{"compound": "monoclinic (P21/c) Hf0.5Zr0.5O2 with Ga on 3.12% of the cation sites and Ta on 3.12% of the cation sites", "system": "stress-free, one quasi-random Hf15Zr15GaTaO64 cell", "method": "PBEsol", "remark": "not checked against measurements", "ε_∞ (mean)": 5.15}